Simulation summary

| Formula | Space group | Functional | Remark | Maximum zone-center phonon frequency (no LO-TO splitting) [cm-1] |
|---|---|---|---|---|
| Ba2Rh2Si3Ge3 | C2, monoclinic | PET-OMAD-S (machine-learned potential) | without LO-TO splitting | 343 |